DFT results

| compound | space group | system | method | remark | highest optical phonon frequency at Γ [cm^-1] |
|---|---|---|---|---|---|
| Be₃In | P6̄m2, No. 187 | on the lattice of Be3Al | GGA-PBEsol | without LO-TO splitting | 691 |